Compound; Space group; System; Theory; Strain energy [meV atom⁻¹]; σ (uniaxial, tension positive) [GPa]
Sr6ZrO8; Fm-3m; +4.5% uniaxial strain along [111], other dimensions held; MACE-MPA-0 (machine-learned potential); 15.66; 6.076